Within PBEsol, Ru80P20 (amorphous) (from a melt-quench simulation) (remark: a learned potential made the glass) is found to have a typical nearest-neighbour P–P separation of 3.24 Å, a typical P–Ru distance (closest Ru to each P) of 2.28 Å and a typical nearest-neighbour Ru–Ru separation of 2.55 Å.

A random distribution of P on the Si sublattice of TiSi2 (Fddd, no. 70) (c = 6.2/100 per lattice site, or 9% relative to Si sites only) was studied in PBEsol, where its typical P–P nearest-neighbor distance equals 3.19 Å, its typical interatomic distance from phosphorus to the closest titanium atom equals 2.48 Å, its typical interatomic distance from phosphorus to the closest silicon atom equals 2.50 Å, its typical Ti–Ti nearest-neighbor distance equals 3.12 Å, its typical interatomic distance from titanium to the closest silicon atom equals 2.53 Å and its typical Si–Si nearest-neighbor distance equals 2.50 Å.

Within PBEsol, a random distribution of P on the Ru sublattice of Ru (P63/mmc, no. 194) (concentration of 6.2 per 100 host sites) is found to have a typical P–P nearest-neighbor distance of 3.71 Å, a typical interatomic distance from phosphorus to the closest ruthenium atom of 2.50 Å and a typical Ru–Ru nearest-neighbor distance of 2.60 Å.